First-principles data

formula  space group  case  theory  remark  result  expt.
4H-SiC  -  biaxially strained by -3.6% in the (0001) plane  PBEsol  -  total (electronic + ionic) dielectric constant 10.4  unstrained SiC (4H, P63mc): static permittivity = 9.8 (300 K)
TiGeSe4  #10  -  rVV10  -  bulk modulus B_0 38 GPa  -
TiO2  #136  constrained to the SnO2 lattice  PBEsol  -  avg. NN distance r_NN 2.056 Å; avg. NN distance at the Ti site (6 neighbors) 2.069 Å  -
CdI2-type CoBr2  -  without spin polarization  LDA (VWN)  doubtful: it includes the strain energy of another functional's geometry  E − E(FM start) -80.80 meV per Co atom  -
LuGaO3  #194  biaxially strained by -0.5% in the (0001) plane  PBEsol  -  volume per atom 11.6 Å3/atom  -
Ge2Al2Te5  #164  under 1 GPa pressure  rev-vdW-DF2  -  volume change -2.499 %  -
ZrSi3O8  #42  -2% strain applied along the [001] axis  PBE  -  m_e* 0.70 m_e  -
CoCuAl  #6  under 2.5 GPa pressure  PBE  -  longest Al bond length in the first coordination shell 2.824 Å; volume change -1.716 %  -
LiAsF6  #148  -  PBE  -  m_e* 0.99 m_e  -
δ2-MoN  -  -1% strain applied along the [1-100] axis  MACE-MPA-0 (machine-learned potential)  -  strain energy per atom 1.669 meV/atom; uniaxial stress (tension positive) -5.430 GPa  -
Ag2GaAlS4  #5  -  HSE03  -  theoretical bandgap energy 2.45 eV  -
GaAlN2  #156  -2% strain applied along the [1-100] axis  GLLB-SC  -  theoretical bandgap energy 4.09 eV  -